First-principles data

Compound, Space group, Functional, Remark, Result, experiment
Tl2GeS3, P-1, r²SCAN+rVV10, -, maximum phonon frequency 437 1/cm; highest Γ-point LO phonon wavenumber 437 1/cm; phonon band center 155 1/cm; θD (from mean phonon frequency) 297 K; maximum phonon gap width Δω_max 77 1/cm; ZPVE 28.8 meV per atom, -
LaCo3O6, C2/m, r²SCAN+U, -, maximum phonon frequency 700 1/cm; highest Γ-point LO phonon wavenumber 700 1/cm; phonon band center 422 1/cm; θD (from mean phonon frequency) 810 K; maximum phonon gap width Δω_max 12 1/cm; ZPVE 78.5 meV per atom, -
AgScSnS4, "Imma, orthorhombic", r2SCAN, -, maximum phonon frequency 369 1/cm; highest Γ-point LO phonon wavenumber 363 1/cm; phonon band center 196 1/cm; θD (from mean phonon frequency) 377 K; maximum phonon gap width Δω_max 0 1/cm; ZPVE 36.5 meV per atom, -
EuGaSn, P63/mmc, r2SCAN, "may be too low, without LO-TO splitting", maximum phonon frequency 198 1/cm, -
Cu13Ge3WS16, P-43n, r2SCAN, -, maximum phonon frequency 434 1/cm; phonon band center 208 1/cm; θD (from mean phonon frequency) 399 K; maximum phonon gap width Δω_max 50 1/cm; ZPVE 38.7 meV per atom; cV(298 K) 0.427 J/(g K), -
PbCrO(BO3), "Pnma, orthorhombic", r²SCAN+U, -, maximum phonon frequency 1317 1/cm; highest Γ-point LO phonon wavenumber 1316 1/cm; phonon band center 472 1/cm; θD (from mean phonon frequency) 905 K; maximum phonon gap width Δω_max 257 1/cm; ZPVE 87.7 meV per atom, -
Cd2OSe, "I-42d, tetragonal", r2SCAN, "may be too low, without LO-TO splitting", maximum phonon frequency 439 1/cm, -
ordered CdTe0.25Se0.75, "Pmm2, orthorhombic", r²SCAN+rVV10, -, maximum phonon frequency 201 1/cm; highest Γ-point LO phonon wavenumber 201 1/cm; phonon band center 118 1/cm; θD (from mean phonon frequency) 226 K; maximum phonon gap width Δω_max 0 1/cm; ZPVE 21.9 meV per atom, -
LaMg2H7, "P41212, tetragonal", r2SCAN, -, maximum phonon frequency 1324 1/cm; highest Γ-point LO phonon wavenumber 1324 1/cm; phonon band center 727 1/cm; θD (from mean phonon frequency) 1394 K; maximum phonon gap width Δω_max 65 1/cm; ZPVE 135.1 meV per atom, -
fcc gold, -, r2SCAN, -, maximum phonon frequency 142 1/cm; phonon band center 82 1/cm; θD (from mean phonon frequency) 157 K; maximum phonon gap width Δω_max 0 1/cm; ZPVE 15.2 meV per atom; cV(298 K) 0.125 J/(g K), Debye temperature 165 K (low-temperature value)
anti-Th3P4-type Nd4Sb3, -, r²SCAN+rVV10, -, maximum phonon frequency 154 1/cm; phonon band center 102 1/cm; θD (from mean phonon frequency) 195 K; maximum phonon gap width Δω_max 21 1/cm; ZPVE 18.9 meV per atom; cV(298 K) 0.181 J/(g K), -
Fe(AsF3)2(AsF6)2, P21/c, r²SCAN+U+rVV10, -, maximum phonon frequency 776 1/cm; highest Γ-point LO phonon wavenumber 776 1/cm; phonon band center 321 1/cm; θD (from mean phonon frequency) 617 K; maximum phonon gap width Δω_max 22 1/cm; ZPVE 59.8 meV per atom, -
CaAu2F8, "P4/mcc, tetragonal", r2SCAN, -, maximum phonon frequency 644 1/cm; phonon band center 274 1/cm; θD (from mean phonon frequency) 525 K; maximum phonon gap width Δω_max 221 1/cm; ZPVE 50.9 meV per atom; cV(298 K) 0.391 J/(g K), -
Ge2SbSe3, "P21/m, monoclinic", r²SCAN+rVV10, -, maximum phonon frequency 260 1/cm; phonon band center 128 1/cm; θD (from mean phonon frequency) 246 K; maximum phonon gap width Δω_max 0 1/cm; ZPVE 23.8 meV per atom; cV(298 K) 0.285 J/(g K), -
ZnInON, Pmc21, r2SCAN, -, maximum phonon frequency 678 1/cm; highest Γ-point LO phonon wavenumber 668 1/cm; phonon band center 315 1/cm; θD (from mean phonon frequency) 605 K; maximum phonon gap width Δω_max 15 1/cm; ZPVE 58.7 meV per atom, -
K2Co(HPO3)2·2H2O, "C2/m, monoclinic", r²SCAN+U, -, maximum phonon frequency 3548 1/cm; highest Γ-point LO phonon wavenumber 3541 1/cm; phonon band center 779 1/cm; θD (from mean phonon frequency) 1495 K; maximum phonon gap width Δω_max 1076 1/cm; ZPVE 144.9 meV per atom, -